Calculated properties

DFT (PBE) gives a sheet of WMoS4 (-0.75% uniaxial strain along a shortest lattice vector) a transverse strain in the plane of 0.175 %.
DFT (PBEsol) predicts that an atomically thin sheet of BiSb<sub>3</sub>Se<sub>3</sub>Te<sub>3</sub> (uniaxial strain of +3% in the sheet plane, transverse to the shortest primitive vector) has a transverse strain in the plane of -0.750 %.
r2SCAN meta-GGA gives an atomically thin sheet of ordered MoS<sub>1.5</sub>Se<sub>0.5</sub> (uniaxial strain of +0.75% parallel to the shortest primitive vector) a transverse strain in the plane of -0.189 %.
DFT (PBEsol) gives an atomically thin sheet of GeSe (uniaxial strain of +6% parallel to the shortest primitive vector) a transverse strain in the plane of -3.461 %.
DFT (PBE) predicts that an atomically thin sheet of SnVS<sub>2</sub>Se<sub>2</sub> (uniaxial strain of -1.5% in the sheet plane, transverse to the shortest primitive vector) has a transverse strain in the plane of 0.434 %.
DFT (PBE) gives a sheet of PbSnCl4 (+2% uniaxial strain along a shortest lattice vector) a transverse strain in the plane of -0.540 %.
DFT (PBE) gives an atomically thin sheet of CuI (uniaxial strain of -1.5% in the sheet plane, transverse to the shortest primitive vector) (remark: doubtful) a transverse strain in the plane of 0.062 %.
DFT (PBE) predicts that an atomically thin sheet of ordered Hf<sub>0.5</sub>Ti<sub>0.5</sub>Se<sub>2</sub> (uniaxial strain of +4% parallel to the shortest primitive vector) has a transverse strain in the plane of -0.793 %.